{"compound": "C₂₂H₂₄CoN₄O₈", "space_group": "P1̄", "method": "r²SCAN+rVV10", "elastic constant (C45) [GPa]": -5.3, "elastic constant (C46) [GPa]": -3.7, "elastic constant (C56) [GPa]": 0.5}
{"compound": "ordered NbW₂.₅Mo₂.₅", "space_group": "C2/m", "method": "r2SCAN", "elastic constant (C11) [GPa]": 490, "elastic constant (C12) [GPa]": 168, "elastic constant (C13) [GPa]": 169, "elastic constant (C22) [GPa]": 439, "elastic constant (C23) [GPa]": 222, "elastic constant (C33) [GPa]": 439}
{"compound": "AgAl₄La₂Pd₃", "space_group": "P4̄m2", "method": "r2SCAN", "elastic constant (C11) [GPa]": 147, "elastic constant (C12) [GPa]": 58.7, "elastic constant (C13) [GPa]": 88.7, "elastic constant (C33) [GPa]": 123, "elastic constant (C44) [GPa]": 30.3, "elastic constant (C66) [GPa]": 4.9}
{"compound": "Ba₃In₂Pd₇", "space_group": "R3̄m", "method": "r2SCAN", "elastic constant (C11) [GPa]": 114, "elastic constant (C12) [GPa]": 54.7, "elastic constant (C13) [GPa]": 54.5, "elastic constant (C33) [GPa]": 138, "elastic constant (C44) [GPa]": 23.6, "elastic constant (C14) [GPa]": 6.8}
{"compound": "AlBa₂LaS₅", "space_group": "Cmc2₁", "method": "r²SCAN+rVV10", "elastic constant (C44) [GPa]": 18.6, "elastic constant (C55) [GPa]": 36.3, "elastic constant (C66) [GPa]": 27.5}
{"compound": "Sm2Co(SO4)2(TeO3)2", "space_group": "P-1", "method": "r²SCAN+U", "elastic constant (C24) [GPa]": -0.6, "elastic constant (C25) [GPa]": -10.0, "elastic constant (C26) [GPa]": -2.2, "elastic constant (C34) [GPa]": 9.8, "elastic constant (C35) [GPa]": -4.6, "elastic constant (C36) [GPa]": 11.5}
{"compound": "TcH3C2O2Cl2", "space_group": "P-1", "method": "r²SCAN+rVV10", "elastic constant (C44) [GPa]": 8.8, "elastic constant (C55) [GPa]": 10.5, "elastic constant (C66) [GPa]": 10.2, "elastic constant (C14) [GPa]": -4.5, "elastic constant (C15) [GPa]": -1.3, "elastic constant (C16) [GPa]": -1.4}
{"compound": "FeCl2", "space_group": "C2/m", "method": "r²SCAN+U+rVV10", "elastic constant (C44) [GPa]": 5.7, "elastic constant (C55) [GPa]": 6.8, "elastic constant (C66) [GPa]": 6.7, "elastic constant (C15) [GPa]": 1.4, "elastic constant (C25) [GPa]": -1.5, "elastic constant (C35) [GPa]": 0.0}